Computed values

crystal  system  functional  remark  result
single oxygen vacancy co-decorated with H and F near the amorphous SiO₂/amorphous InGaZnO₄ heterointerface  a-InGaZnO₄ side of interface 2, d = 1.2 Å  HSE  one site in one model; one charge is only metastable; the glass itself may hold the carrier; this method missed its lab check  transition level above valence band of amorphous InGaZnO4 (+2/+1) 3.33 eV; transition level above valence band of amorphous InGaZnO4 (+2/0) 2.71 eV
substitutional N on an O site near the amorphous Al₂O₃/amorphous InGaZnO₄ interface  a-InGaZnO₄ side of interface 2, d = 6.6 Å  TASK  one site in one model; a metastable level in HSE06; the glass itself may hold the carrier; includes a wider rearrangement of the stack; its depth differs with its charge; the same calculation in HSE06 missed its lab check  transition level above valence band of amorphous InGaZnO4 (+1/0) 0.38 eV
oxygen interstitial near the heterointerface of an amorphous HfO₂ film on amorphous InGaZnO₄  0.8 Å into the amorphous InGaZnO4 from interface 2, bonded to 1 Hf + 1 In + 1 O at charge +1, bonded to 1 Ga + 2 Hf at charge -2  TASK  one site in one model; the glass itself may hold the carrier; the same calculation in HSE06 missed its lab check  transition level above valence band of amorphous InGaZnO4 (+1/0) 0.79 eV